RbK2TiCl6 (R-3)
functional: r2SCAN+D3(BJ)-ATM
remark: doubtful: it includes the strain energy of another functional's geometry
energy of mixing from K3TiCl6 and Rb3TiCl6 in the R-3 structure: 11.09 meV/atom